| formula | space group | system | functional | remark | result | observed |
|---|---|---|---|---|---|---|
| Ta2VC3 | I4/mmm | - | r²SCAN | - | lattice parameter a 3.098 angstrom; length of lattice vector c 13.22 angstrom; mass per unit volume 11.74 g cm⁻³; mean nearest-neighbour (NN) spacing 2.147 angstrom; minimum first-shell coordination distance d_min of C 2.112 angstrom; longest center-to-vertex distance in the C coordination polyhedron 2.317 angstrom | - |
| open-framework Si (Si24) | Cmcm | - | DFT-LDA | - | longitudinal acoustic velocity (polycrystalline average) 8.118 km/s; isotropic aggregate VS 4.611 km/s; Debye temperature derived from elastic moduli 548.9 K | Si (Fd-3m): longitudinal speed of sound = 9 km/s (anisotropic), transverse speed of sound = 5.34 km/s, Debye temperature = 640 K |
| NbVGa6 | C2/m | - | revPBE | - | computed energy gap 0.0 eV | - |
| HfZr2GeO8 | I-4 | biaxial ε∥ = -0.5%, (001) plane | GGA-PBEsol | - | energy relative to the unstrained structure 0.959 meV per atom; average in-plane normal stress (+ tensile, − compressive) -2.574 GPa | - |
| Mg3ZnTe4 | Pm-3m | - | GGA-PBE | - | mass per unit volume 5.166 g cm⁻³; mean nearest-neighbour (NN) spacing 2.965 angstrom; lattice parameter a 5.930 angstrom; mean distance between the tellurium site and the 6 closest atoms 2.965 angstrom | - |
| Sn4O7Te | Pmm2 | - | MACE-MPA-0 (machine-learned potential) | - | formation energy per atom -1.4 eV per atom | - |
| YAuS2O8 | Amm2 | - | MACE-MPA-0 (machine-learned potential) | - | lowest optical phonon frequency at Γ (imaginary shown as negative) 37.93 cm-1 | - |
| ZrSe2 | P-3m1 | - | MACE-MPA-0 (machine-learned potential) | doubtful: it includes the strain energy of another functional's geometry | energy relative to the P42/nmc phase -257.7 meV per atom | - |